Computed values

DFT (PBEsol) run on La6Li6BiSb7 (R3) finished: energy of mixing from La3Li3Bi4 and La3Li3Sb4 in the I-43d structure = 0.847 meV/atom